DFT results

## 4H-SiC [P63mc], interstitial Ti, 4H polytype, charge +3, spin 1/2, about Cs symmetry, nucleus: Ti with 6 C at 1.96 to 2.42 Å and 6 Si at 2.23 to 2.54 Å, part of the defect and with the most spin
HSE results
remark: transition-metal guests' couplings missed their lab check; much of the isotropic part may be the PAW potential's error; the orbital term is left out, and may be large
A_iso(⁴⁷Ti): 25.0 MHz

## the gas-phase ion-pair formation e⁻ + TaHCl2 → TaCl2⁺ + H⁻ + e⁻
CCSD(T)//ωB97X-D3(BJ) results
remark: not checked against measurements
E_th (thermochemical, 0 K): 10.15 eV

## the gas-phase reaction Re(CO)5 → Re(CO)4 + CO
a collision-limit estimate on PBE0-D3(BJ) results
remark: not checked against measurements
upper-limit estimate of log10(k_∞ / s⁻¹) at T = 200 °C: -5.8
upper-limit estimate of log10(k_∞ / s⁻¹) at T = 300 °C: -1.6
upper-limit estimate of log10(k_∞ / s⁻¹) at T = 400 °C: 1.4

## polar Pca2₁ phase of HfO₂ with 12.5 cat.% Ce, (001) film with ε_xx = ε_yy = +2% in the film plane, one quasirandom Hf₂₈Ce₄O₆₄ supercell, monodomain, index 1 for the long axis, index 3 for the polarization direction relative to fluorite
r2SCAN+rVV10 results
electronic (clamped-ion) part of the piezoelectric coefficient e33: 0.57 C/m2
internal-strain part of the piezoelectric stress constant e33: -2.86 C/m2
clamped-ion elastic stiffness C33: 415 GPa

## MgF₂(110) surface, reaction Mg* + 2 F* + CO(g) → Mg vacancy + MgF2(CO)(g) at a top Mg atom (originally bonded to 5 F), 1.58 nm^2 surface supercell
RPBE//r2SCAN+rVV10 results
remark: not checked against measurements
overall reaction energy, normalized per atom removed: 4.03 eV

## AlH₃I + ScI₂ → AlH₂I + ScHI₂ reaction with all species adsorbed on Al/Sc-terminated Al₃Sc(111)
RPBE//rev-vdW-DF2 results
remark: a pose with a barely broken bond is lower; the barrier may be too low, as DFT didn't follow the whole path; a lower minimum lies just before the saddle; the top lies below the separated reactants or products
activation barrier from reactants adsorbed at infinite separation: -0.60 eV

## dissociative electron attachment to gas-phase OsO₂F₂ yielding OsOF₂⁻ + O
ωB97M-V//ωB97X-D3(BJ) results
remark: not checked against measurements
E_th (thermochemical, 0 K): 2.12 eV

## gaseous SiOCl(OH), name: chloro(hydroxo)oxosilicon
ωB97X-D3(BJ) results
net atomic charge of silicon in the Hirshfeld scheme: 0.59 e
Hirshfeld charge on the terminal O atom bonded to the central Si: -0.48 e
net atomic charge of chlorine in the Hirshfeld scheme: -0.04 e
OH group charge (Hirshfeld): -0.07 e

## hydroxylated α-cristobalite SiO₂(101) (single silanols, 4.9 OH/nm²), F atom (bonded to B; F-B 1.37 Å; one of 2 alike) of intact adsorbed BF3, areal coverage of 0.61 per square nanometer
PBEsol ΔSCF on r2SCAN+rVV10 geometries results
remark: not checked against measurements
F 1s CLS vs. B-bonded F in gas-phase BF₃: -2.52 eV

## non-crystalline Al₂O₃ carrying 7.2 OH per nm² of surface, O atom (bonded to C, and to Al of the surface) of intact adsorbed benzaldehyde, areal coverage of 0.90 per square nanometer
HSE06 ΔSCF on r2SCAN+rVV10 geometries results
remark: not checked against measurements; one small patch, and a learned potential made the glass; the surface is metastable, as it has a lower form; less sure, as electrons probably drifted into a level that the hole pulls down
core-level O 1s binding-energy shift (relative to O bonded to C in gaseous benzaldehyde): 0.61 eV

## hydroxylated (-111) surface of monoclinic HfO₂ with 2.3 terminal and 2.3 bridging OH groups per nm², surface O atom (bonded to Hf, and to Hf of the adsorbate; 0.3 Å above the adsorbate-free surface's top heavy atom; one of 2 alike) beside the adsorbed product of the step O-H* + (O)2Hf(NMe2)2* → (O)3Hf(NMe2)* + HNMe2 (earlier: Hf(NMe2)4 binds at O-H and loses NMe2 as HNMe2, then the grafted group loses NMe2 as HNMe2 to another O-H), areal coverage of 0.76 per square nanometer
r2SCAN on r2SCAN+rVV10 geometries results
remark: the product may have lower forms
ground-state Bader charge of O: -1.22 e
Q_Bader of O (final state, incl. core-hole charge): -0.72 e
full span of initial-state O 1s XPS shifts within the set of like atoms (highest − lowest): 0.22 eV

## β-silicon nitride [P6₃/m], (O_N + Oᵢ) complex, charge 0, spin 1/2, on the N site with 3 Si at a mean 1.73 Å, about Cs symmetry, nucleus: Si with 4 N at 1.71 to 1.77 Å, 2.92 Å from the atom with the most spin, mean of 2 alike
PBEsol on HSE06 geometries results
Voronoi atomic spin population ρ: 0.003 electrons

## non-crystalline Ta₂O₅ with 4.7 surface OH groups per square nanometer, reaction MoCl5 → MoCl4* + Cl* at a full inhibitor layer of acetylacetone (enol) (bound by Hacac + OH* → C5H7O2* + H2O; 3.1 per nm²), less one molecule per cell,, simulation cell cross-section 1.27 nm²
optB88-vdW//r2SCAN+rVV10 results
remark: not checked against measurements; a product has no bond to the surface, and might desorb; one patch of a glass that a learned potential made; other bonds change too; the reference layer relaxed to a lower form; the slab has a lower form
reaction energy to the adsorbed products, relative to the separated reactants: -2.06 eV

## near-surface O out-diffusion in Ta(110), O coverage 1.6 nm⁻², lowest-energy subsurface site (depth ≤ 2.15 Å) → lowest-energy adsorption site
r2SCAN+rVV10 + harmonic transition-state theory on rescaled rev-vdW-DF2 geometries and vibrations results
log10 of the rate coefficient in 1/s at 200 °C: 10.5
log10 of the rate coefficient in 1/s at 300 °C: 10.9
log10 of the rate coefficient in 1/s at 400 °C: 11.2

## an O vacancy near the interface of amorphous HfO2 on amorphous Al2O3, 1.9 Å into the amorphous HfO2 from interface 1, total charge 0, reaction: the O vacancy + H2 → 2 H on its cations
HSE results
remark: one path at one site in one model; not checked against measurements
initial-state energy, E_IS, with the lone neutral site and H₂ in the gas phase as the energy zero: 0.22 eV
TS energy referenced to the separated reactants, neutral site and gas-phase H₂: 0.34 eV
energy of the final state with respect to the neutral site plus free H₂: -1.04 eV

## polar Pca2₁ phase of Hf₀.₅Zr₀.₅O₂ with 12.5 cat.% Ce, (001) film with ε_xx = ε_yy = -2% in the film plane, one quasirandom Hf₁₄Zr₁₄Ce₄O₆₄ supercell, monodomain, index 1 for the long axis, index 3 for the polarization direction relative to fluorite
GGA-PBEsol results
remark: not checked against measurements
e33: -0.85 C/m2
e31: -0.55 C/m2
e32: -1.47 C/m2
e15: 0.07 C/m2
e24: 0.85 C/m2

## InGaZnO₄ (amorphous, low density, 5.24 g/cm³), Ga atom (bonded to 4 O; 3.24 Å from the defect) at interstitial H (charge -1; as a hydroxyl; nearest metals Zn at 2.4 Å, In at 2.6 Å, In at 3.0 Å, Ga at 3.2 Å and Ga at 3.2 Å)
LAK on r2SCAN geometries results
remark: such values missed their lab check; a learned potential made the glass; metals trap two of the electrons, and in HSE06 such forms are almost never as stable as charge +1; includes a lasting rearrangement of the glass
⁷¹Ga quadrupole coupling C_Q (eQV_zz/h): 14.9 MHz

## adsorbed SiBr₃N(CH₃)₂ on Si-terminated NbSi₂(10-12)
detailed balance with unit sticking on optB88-vdW//rev-vdW-DF2 results
remark: the same calculation in rev-vdW-DF2 missed its lab check on binding energies
log10(k_des/s⁻¹) at 200 °C: 9.9
log10(k_des/s⁻¹) at 300 °C: 11.3
log10(k_des/s⁻¹) at 400 °C: 12.2

## initial intermediate in aqueous-phase Hf–O bond breaking by HF₂⁻ in the Hf(OH)₃–OHf(OH)₃ cluster model of HfO₂, no further explicit waters, etchant at 1 mol/L, a path on which the metal first binds the new group; at this point: with the bond whole and a new group other than water on the metal
B3LYP-D4/C-PCM results
hafnium–oxygen separation along the bond to the leaving group: 1.989 Å
new Hf–F bond length: 1.997 Å
∠(new ligand–central atom–leaving group): 99 °

## zinc-blende GaAs [F-43m], interstitial Na, charge +1, no free-carrier scattering, 1e20 defects/cm³
HSE06 (partly with r2SCAN force constants) + T-matrix and Boltzmann transport results
remark: the same calculation in r2SCAN missed its lab check on dopants that give free carriers; the defect's scattering is probably a little low
reduction in lattice thermal conductivity at 300 K: 26 %
additional thermal resistivity at 300 K: 7.5 m K/kW

## reaction of Ir(CH₂CHCH₂)₃(g) with 9 NH₃(g) to give Ir(s), 9 HCN(g) and 33/2 H₂(g)
r2SCAN+rVV10//rev-vdW-DF2 results
remark: this method missed its lab check, putting depositions too far uphill
ΔE_el for the reaction: 20.44 eV
Gibbs free energy of reaction at 200 °C and 1 bar partial pressure of each gas: 6.95 eV
Gibbs free energy of reaction at 300 °C and 1 bar partial pressure of each gas: 4.91 eV
Gibbs free energy of reaction at 400 °C and 1 bar partial pressure of each gas: 2.82 eV

## clean (110) surface of RuAl, Cl atom (bonded to W, and to Ru of the surface; Cl-W 2.32 Å, Cl-surface Ru 2.41 Å) of intact adsorbed WOCl4, areal coverage of 1.00 per square nanometer
r2SCAN ΔSCF on r2SCAN+rVV10 geometries results
remark: its lab check passed, but had no case like this; at best metastable, as a reacted form is lower
Cl 2p3/2 core-level binding energy relative to E_F (calibrated against one experimental peak): 199.19 eV

## a-InGaZnO (In:Ga:Zn = 10:1:1), O atom (bonded to 2 In and 1 Ga; 3.09 Å from the defect) at interstitial H (charge +1; as a hydroxyl; nearest metals In at 2.5 Å, In at 2.6 Å, In at 2.7 Å, In at 2.9 Å and In at 3.1 Å)
r²SCAN results
remark: such values missed their lab check; a learned potential made the glass; includes a lasting rearrangement of the glass
nuclear quadrupole coupling constant C_Q of ¹⁷O: 3.02 MHz
asymmetry parameter of the nuclear quadrupole interaction: 0.16

## gaseous LaCl2Br, name: bromodichlorolanthanum
ωB97X-D3(BJ) results
net atomic charge of lanthanum in the Hirshfeld scheme: 0.94 e
partial charge per Cl atom (Hirshfeld): -0.32 e
net atomic charge of bromine in the Hirshfeld scheme: -0.30 e

## SiH₂I₂* → SiH₂I* + I* on the Si-terminated tetragonal MoSi₂(112) surface
optB88-vdW//rev-vdW-DF2 results
remark: not checked against measurements
ΔE_rxn (species adsorbed separately): -1.35 eV

## HfF₄(100) surface, reaction Hf* + 4 F* + CF3COOH(g) → Hf vacancy + HfF3(CF3COO)(g) + HF(g) at a top Hf atom (originally bonded to 6 F), 1.52 nm^2 surface supercell
ωB97M-V//r2SCAN+rVV10 results
remark: r2SCAN+rVV10 missed its lab check on which materials etch
overall reaction energy, normalized per atom removed: 3.91 eV

## Si(111), with one F on each top Si atom, etch step (*Si)3Si• + HBr(g) → (*Si)3SiBr + H(g) (the dangling bond taking Br from HBr), 1.15 nm² cell
HSE06-D3(BJ)//r2SCAN+rVV10 with a CCSD(T) cluster correction results
remark: this method missed its lab check on barriers; semilocal DFT tends to lower or remove radicals' barriers
intrinsic activation energy (relative to the adsorbed reactant): 0.77 eV
transition-state energy vs. reactants at infinite separation: 0.51 eV
reverse barrier from the adsorbed products: 0.24 eV
overall energy barrier, desorption included (largest energy rise from any state to any later state): 0.77 eV

## β-MoB [Cmcm]
LAK results
remark: not checked against measurements
spin-summed Fermi surface area: 41.7 Å⁻²
mean Fermi velocity v_F: 7.09 ×10⁵ m/s
electronic density of states at the Fermi energy, N(E_F): 0.417 states/(eV atom)

## gas-phase dissociative ionization e⁻ + ZnEt(OSiH3) → ZnEt + SiH3O⁺ (rearranged) + 2 e⁻
ωB97M-V//ωB97X-D3(BJ) results
remark: not checked against measurements
E_th (thermochemical, 0 K): 10.74 eV

## CoSi2 [Fm-3m], interstitial V
LAK + defect scattering theory results
remark: not checked against measurements
dilute-limit defect resistivity per at.%: 10.3 μΩ cm per at.%

## monolayer MoS2, with one top S in 16 missing, etch step F2(g) → F (on 1 S) + F (on 3 Mo) (F2 breaking its F-F bond), 1.40 nm² cell
r2SCAN+rVV10 results
remark: its k-points omit Γ, so the gap may be too wide
HOMO level of the slab before the etch step (E_vac = 0): -6.07 eV
LUMO level of the slab before the etch step (E_vac = 0): -4.85 eV

## amorphous In-Ga-Zn oxide (In:Ga:Zn = 4:2:3), Zn atom (bonded to 4 O at 1.92 to 2.06 Å), defect-free, quenched sample 5
r2SCAN with semicore states results
remark: such values missed their lab check; a learned potential made the glass
nuclear quadrupole coupling constant C_Q of ⁶⁷Zn: 21.1 MHz